DFT results

Formula, Case, Theory, Remark, "O 1s chemical shift in binding energy, referenced to the average of all O sites in the defect-free film [eV]"
InGaZnO₄ in the amorphous state, "O atom (of a hydroxyl; neighbours Zn at 2.00 Å (which has 4 O), Zn at 2.03 Å (4 O), Zn at 2.04 Å (4 O); H at 0.978 Å; 0.98 Å from the defect) at interstitial H (charge +1; as a hydroxyl; nearest metals Zn at 2.3 Å, Zn at 2.6 Å, Zn at 2.6 Å, Zn at 2.7 Å and Ga at 2.8 Å)", r2SCAN ΔSCF, "a learned potential made the glass; without the cell's charged background, about 0.2 eV higher per unit of positive charge", 0.97